First-principles data

We ran detailed balance with unit sticking on optB88-vdW//rev-vdW-DF2 on NiO on Ni(111) (remark: the same calculation in rev-vdW-DF2 missed its lab check on binding energies) and found that its log10 of the thermal desorption rate constant k_des in s⁻¹ at 200 °C is -25.8, its log10 of the thermal desorption rate constant k_des in s⁻¹ at 300 °C is -18.4 and its log10 of the thermal desorption rate constant k_des in s⁻¹ at 400 °C is -13.2.
We ran detailed balance with unit sticking on optB88-vdW//rev-vdW-DF2 on CH3N(CH3)CH2C(CH3)O adspecies on the Si termination of NiSi2(111) (remark: the same calculation in rev-vdW-DF2 missed its lab check on binding energies) and found that its log10 of the thermal desorption rate constant k_des in s⁻¹ at 200 °C is 0.3, its log10 of the thermal desorption rate constant k_des in s⁻¹ at 300 °C is 3.8 and its log10 of the thermal desorption rate constant k_des in s⁻¹ at 400 °C is 6.2.
When Rh(acac)(cod) adsorbed on Rh(111) (acac: acetylacetonate, cod: 1,5-cyclooctadiene) is calculated with detailed balance with unit sticking on rev-vdW-DF2 (remark: this method missed its lab check on binding energies), the log10 of the thermal desorption rate constant k_des in s⁻¹ at 200 °C is -8.6, the log10 of the thermal desorption rate constant k_des in s⁻¹ at 300 °C is -3.6 and the log10 of the thermal desorption rate constant k_des in s⁻¹ at 400 °C is -0.1.
We ran detailed balance with unit sticking on rev-vdW-DF2 on atomic I adsorbed on Mo/Si-terminated tetragonal MoSi2(110) (remark: this method missed its lab check on binding energies) and found that its log10 of the thermal desorption rate constant k_des in s⁻¹ at 200 °C is -16.4, its log10 of the thermal desorption rate constant k_des in s⁻¹ at 300 °C is -11.1 and its log10 of the thermal desorption rate constant k_des in s⁻¹ at 400 °C is -7.4.
When CH3CN adsorbed on Co/Si-terminated CoSi(100) is calculated with detailed balance with unit sticking on optB88-vdW//rev-vdW-DF2 (remark: the same calculation in rev-vdW-DF2 missed its lab check on binding energies), the log10 of the thermal desorption rate constant k_des in s⁻¹ at 200 °C is 3.7, the log10 of the thermal desorption rate constant k_des in s⁻¹ at 300 °C is 5.9 and the log10 of the thermal desorption rate constant k_des in s⁻¹ at 400 °C is 7.4.
When MoOI on Mo(111) is calculated with detailed balance with unit sticking on rev-vdW-DF2 (remark: this method missed its lab check on binding energies), the log10 of the thermal desorption rate constant k_des in s⁻¹ at 200 °C is -58.9, the log10 of the thermal desorption rate constant k_des in s⁻¹ at 300 °C is -45.4 and the log10 of the thermal desorption rate constant k_des in s⁻¹ at 400 °C is -36.0.
We ran detailed balance with unit sticking on RPBE//rev-vdW-DF2 on AlH2(CH3)/CoAl(110) with mixed Al/Co termination (remark: the same calculation in rev-vdW-DF2 missed its lab check on binding energies) and found that its log10 of the thermal desorption rate constant k_des in s⁻¹ at 200 °C is -16.1, its log10 of the thermal desorption rate constant k_des in s⁻¹ at 300 °C is -10.5 and its log10 of the thermal desorption rate constant k_des in s⁻¹ at 400 °C is -6.6.
We ran detailed balance with unit sticking on optB88-vdW//rev-vdW-DF2 on Al(iPr-amd)(CH3)2 adsorbed on Al-terminated θ-CuAl2(001) (iPr-amd: N,N'-diisopropylacetamidinate) (remark: the same calculation in rev-vdW-DF2 missed its lab check on binding energies) and found that its log10 of the thermal desorption rate constant k_des in s⁻¹ at 200 °C is 9.9, its log10 of the thermal desorption rate constant k_des in s⁻¹ at 300 °C is 12.0 and its log10 of the thermal desorption rate constant k_des in s⁻¹ at 400 °C is 13.5.
We ran detailed balance with unit sticking on rev-vdW-DF2 on CH3NC(CH3)NCH2 on Ru(10-11) (remark: this method missed its lab check on binding energies) and found that its log10 of the thermal desorption rate constant k_des in s⁻¹ at 200 °C is -21.3, its log10 of the thermal desorption rate constant k_des in s⁻¹ at 300 °C is -14.3 and its log10 of the thermal desorption rate constant k_des in s⁻¹ at 400 °C is -9.4.
When SiCl3OH on CsCl-structured RuSi(110), mixed Ru/Si termination is calculated with detailed balance with unit sticking on rev-vdW-DF2 (remark: this method missed its lab check on binding energies), the log10 of the thermal desorption rate constant k_des in s⁻¹ at 200 °C is 11.6, the log10 of the thermal desorption rate constant k_des in s⁻¹ at 300 °C is 12.5 and the log10 of the thermal desorption rate constant k_des in s⁻¹ at 400 °C is 13.1.
When AlCl2I/IrAl(110) with mixed Al/Ir termination is calculated with detailed balance with unit sticking on r2SCAN+rVV10//rev-vdW-DF2 (remark: the same calculation in rev-vdW-DF2 missed its lab check on binding energies), the log10 of the thermal desorption rate constant k_des in s⁻¹ at 200 °C is -14.4, the log10 of the thermal desorption rate constant k_des in s⁻¹ at 300 °C is -9.0 and the log10 of the thermal desorption rate constant k_des in s⁻¹ at 400 °C is -5.2.
When SiCl3CH3* on Si-terminated PtSi(011) (setting with b < a < c) is calculated with detailed balance with unit sticking on r2SCAN+rVV10//rev-vdW-DF2 (remark: the same calculation in rev-vdW-DF2 missed its lab check on binding energies), the log10 of the thermal desorption rate constant k_des in s⁻¹ at 200 °C is 11.9, the log10 of the thermal desorption rate constant k_des in s⁻¹ at 300 °C is 12.5 and the log10 of the thermal desorption rate constant k_des in s⁻¹ at 400 °C is 13.0.
We ran detailed balance with unit sticking on r2SCAN+rVV10//rev-vdW-DF2 on cyclo[C(CH2CH3)(SiI3)CHCHCHCH](ads) on NiSi(111), Ni/Si-terminated (remark: the same calculation in rev-vdW-DF2 missed its lab check on binding energies) and found that its log10 of the thermal desorption rate constant k_des in s⁻¹ at 200 °C is -1.5, its log10 of the thermal desorption rate constant k_des in s⁻¹ at 300 °C is 2.4 and its log10 of the thermal desorption rate constant k_des in s⁻¹ at 400 °C is 5.2.
When SiBr2Cl2 adspecies on the Si termination of Mo5Si3(110) is calculated with detailed balance with unit sticking on optB88-vdW//rev-vdW-DF2 (remark: the same calculation in rev-vdW-DF2 missed its lab check on binding energies), the log10 of the thermal desorption rate constant k_des in s⁻¹ at 200 °C is 11.3, the log10 of the thermal desorption rate constant k_des in s⁻¹ at 300 °C is 12.2 and the log10 of the thermal desorption rate constant k_des in s⁻¹ at 400 °C is 12.8.
We ran detailed balance with unit sticking on optB88-vdW//rev-vdW-DF2 on CO adsorbed on Si-terminated MnP-type RhSi(011) (axes b < a < c) (remark: the same calculation in rev-vdW-DF2 missed its lab check on binding energies) and found that its log10 of the thermal desorption rate constant k_des in s⁻¹ at 200 °C is 3.6, its log10 of the thermal desorption rate constant k_des in s⁻¹ at 300 °C is 5.7 and its log10 of the thermal desorption rate constant k_des in s⁻¹ at 400 °C is 7.2.
We ran detailed balance with unit sticking on r2SCAN+rVV10//rev-vdW-DF2 on TaCl3 adspecies on the Si termination of TaSi2(10-12) (remark: the same calculation in rev-vdW-DF2 missed its lab check on binding energies; the surface itself rearranges) and found that its log10 of the thermal desorption rate constant k_des in s⁻¹ at 200 °C is -29.0, its log10 of the thermal desorption rate constant k_des in s⁻¹ at 300 °C is -20.9 and its log10 of the thermal desorption rate constant k_des in s⁻¹ at 400 °C is -15.2.
When HF adsorbed on Al-terminated Al3Ta(110) is calculated with detailed balance with unit sticking on r2SCAN+rVV10//rev-vdW-DF2 (remark: the same calculation in rev-vdW-DF2 missed its lab check on binding energies), the log10 of the thermal desorption rate constant k_des in s⁻¹ at 200 °C is 10.7, the log10 of the thermal desorption rate constant k_des in s⁻¹ at 300 °C is 11.2 and the log10 of the thermal desorption rate constant k_des in s⁻¹ at 400 °C is 11.5.
We ran detailed balance with unit sticking on rev-vdW-DF2 on adsorbed SiH3OC(CH3)(CHC(CH3)(O)) on IrSi(011) (Si termination, lattice parameters b < a < c) (remark: this method missed its lab check on binding energies; a lower, chelated state may have been missed) and found that its log10 of the thermal desorption rate constant k_des in s⁻¹ at 200 °C is 0.3, its log10 of the thermal desorption rate constant k_des in s⁻¹ at 300 °C is 3.6 and its log10 of the thermal desorption rate constant k_des in s⁻¹ at 400 °C is 5.9.
We ran detailed balance with unit sticking on RPBE//rev-vdW-DF2 on cyclo[C(CH2)CHCHCHCH] adsorbed on δ-phase Ni2Si(100) with Ni termination (axes b < a < c) (remark: the same calculation in rev-vdW-DF2 missed its lab check on binding energies) and found that its log10 of the thermal desorption rate constant k_des in s⁻¹ at 200 °C is 4.3, its log10 of the thermal desorption rate constant k_des in s⁻¹ at 300 °C is 6.7 and its log10 of the thermal desorption rate constant k_des in s⁻¹ at 400 °C is 8.3.
When CH3CH2CH3 adsorbed on Si-terminated TiSi(210) (axes b < c < a) is calculated with detailed balance with unit sticking on rev-vdW-DF2 (remark: this method missed its lab check on binding energies), the log10 of the thermal desorption rate constant k_des in s⁻¹ at 200 °C is 11.3, the log10 of the thermal desorption rate constant k_des in s⁻¹ at 300 °C is 12.0 and the log10 of the thermal desorption rate constant k_des in s⁻¹ at 400 °C is 12.4.
When RhF3/RhAl(110) with mixed Al/Rh termination is calculated with detailed balance with unit sticking on rev-vdW-DF2 (remark: this method missed its lab check on binding energies; some starts fell apart, so it may be short-lived), the log10 of the thermal desorption rate constant k_des in s⁻¹ at 200 °C is -34.1, the log10 of the thermal desorption rate constant k_des in s⁻¹ at 300 °C is -25.0 and the log10 of the thermal desorption rate constant k_des in s⁻¹ at 400 °C is -18.6.
When Sc(acac)3 adsorbed on Sc/Si-terminated ScSi(010) (axes c < a < b) (acac: acetylacetonate) is calculated with detailed balance with unit sticking on rev-vdW-DF2 (remark: this method missed its lab check on binding energies; the program warned about an electronic state), the log10 of the thermal desorption rate constant k_des in s⁻¹ at 200 °C is -36.0, the log10 of the thermal desorption rate constant k_des in s⁻¹ at 300 °C is -25.8 and the log10 of the thermal desorption rate constant k_des in s⁻¹ at 400 °C is -18.7.
We ran detailed balance with unit sticking on rev-vdW-DF2 on SiF3N(CH3)2 adspecies on the Si termination of CoSi2(111) (remark: this method missed its lab check on binding energies) and found that its log10 of the thermal desorption rate constant k_des in s⁻¹ at 200 °C is 12.4, its log10 of the thermal desorption rate constant k_des in s⁻¹ at 300 °C is 13.2 and its log10 of the thermal desorption rate constant k_des in s⁻¹ at 400 °C is 13.7.
We ran detailed balance with unit sticking on r2SCAN+rVV10//rev-vdW-DF2 on CO2 adsorbed on Pt(111) (remark: the same calculation in rev-vdW-DF2 missed its lab check on binding energies) and found that its log10 of the thermal desorption rate constant k_des in s⁻¹ at 200 °C is 11.4, its log10 of the thermal desorption rate constant k_des in s⁻¹ at 300 °C is 11.7 and its log10 of the thermal desorption rate constant k_des in s⁻¹ at 400 °C is 11.9.
When Al(CH3CH(CH2)CH3)2Cp adsorbed on Al-terminated RuAl(100) is calculated with detailed balance with unit sticking on r2SCAN+rVV10//rev-vdW-DF2 (remark: the same calculation in rev-vdW-DF2 missed its lab check on binding energies), the log10 of the thermal desorption rate constant k_des in s⁻¹ at 200 °C is 1.3, the log10 of the thermal desorption rate constant k_des in s⁻¹ at 300 °C is 4.7 and the log10 of the thermal desorption rate constant k_des in s⁻¹ at 400 °C is 7.0.
We ran detailed balance with unit sticking on optB88-vdW//rev-vdW-DF2 on atomic iodine adsorbed on Si-terminated Mo3Si(110) (remark: the same calculation in rev-vdW-DF2 missed its lab check on binding energies) and found that its log10 of the thermal desorption rate constant k_des in s⁻¹ at 200 °C is -12.9, its log10 of the thermal desorption rate constant k_des in s⁻¹ at 300 °C is -8.2 and its log10 of the thermal desorption rate constant k_des in s⁻¹ at 400 °C is -4.9.
When SiF2/C54-TiSi2(131) (Si/Ti-terminated, axis convention a < b < c) is calculated with detailed balance with unit sticking on RPBE//rev-vdW-DF2 (remark: the same calculation in rev-vdW-DF2 missed its lab check on binding energies), the log10 of the thermal desorption rate constant k_des in s⁻¹ at 200 °C is -3.0, the log10 of the thermal desorption rate constant k_des in s⁻¹ at 300 °C is 0.5 and the log10 of the thermal desorption rate constant k_des in s⁻¹ at 400 °C is 2.9.
When NH3 adsorbed on Co(0001) is calculated with detailed balance with unit sticking on r2SCAN+rVV10//rev-vdW-DF2 (remark: the same calculation in rev-vdW-DF2 missed its lab check on binding energies), the log10 of the thermal desorption rate constant k_des in s⁻¹ at 200 °C is 6.0, the log10 of the thermal desorption rate constant k_des in s⁻¹ at 300 °C is 7.6 and the log10 of the thermal desorption rate constant k_des in s⁻¹ at 400 °C is 8.7.
When Ir(EtCp)(cod) adsorbed on Ir(111) (cod: 1,5-cyclooctadiene) is calculated with detailed balance with unit sticking on r2SCAN+rVV10//rev-vdW-DF2 (remark: the same calculation in rev-vdW-DF2 missed its lab check on binding energies), the log10 of the thermal desorption rate constant k_des in s⁻¹ at 200 °C is 1.1, the log10 of the thermal desorption rate constant k_des in s⁻¹ at 300 °C is 4.0 and the log10 of the thermal desorption rate constant k_des in s⁻¹ at 400 °C is 6.0.
When Mo/N-terminated β-Mo2N(001) with adsorbed Mo(CO)6 is calculated with detailed balance with unit sticking on r2SCAN+rVV10//rev-vdW-DF2 (remark: the same calculation in rev-vdW-DF2 missed its lab check on binding energies), the log10 of the thermal desorption rate constant k_des in s⁻¹ at 200 °C is -24.2, the log10 of the thermal desorption rate constant k_des in s⁻¹ at 300 °C is -16.5 and the log10 of the thermal desorption rate constant k_des in s⁻¹ at 400 °C is -11.2.
We ran detailed balance with unit sticking on RPBE//rev-vdW-DF2 on TiCl3/TiN(100) with mixed N/Ti termination (remark: the same calculation in rev-vdW-DF2 missed its lab check on binding energies) and found that its log10 of the thermal desorption rate constant k_des in s⁻¹ at 200 °C is -0.5, its log10 of the thermal desorption rate constant k_des in s⁻¹ at 300 °C is 2.7 and its log10 of the thermal desorption rate constant k_des in s⁻¹ at 400 °C is 4.9.
We ran detailed balance with unit sticking on optB88-vdW//rev-vdW-DF2 on CH3CHNCH3/Al3Sc(111) with mixed Al/Sc termination (remark: the same calculation in rev-vdW-DF2 missed its lab check on binding energies) and found that its log10 of the thermal desorption rate constant k_des in s⁻¹ at 200 °C is -0.6, its log10 of the thermal desorption rate constant k_des in s⁻¹ at 300 °C is 2.6 and its log10 of the thermal desorption rate constant k_des in s⁻¹ at 400 °C is 4.9.